DFT results

We ran DFT-HSE06 on a neutral vacancy on the N sublattice (V(N)) (site 6 of 6) in TaW3Mo2N6 (space group P3m1) (48-atom simulation cell) and found that its DOS within ~0.4 eV of EF is 0.470 states/eV per atom.
We ran DFT-PBEsol on a neutral vacancy on the Ni sublattice (V(Ni)) (site 1 of 3) in IrCo2Ni3Si6 (space group Pmm2) (48-atom cell, chemical potentials of the pure elements) and found that its energy of formation is 1.49 eV.
We ran PET-MAD-S 1.6 (machine-learned potential) on Ba3Sr2SnS6 (space group C2) and found that its polycrystalline shear wave velocity is 2.449 km s⁻¹ and its Debye characteristic temperature from elastic data is 260.5 K.
When Re incorporated on the W sublattice (Re(W)) (next to 3 Mo, 2 Nb and 3 W) in Nb2W5Mo5 (space group C2/m) (6.67% Re doping) is calculated with rMS-RPBEl, the DOS within ~0.4 eV of EF is 0.487 states/eV per atom.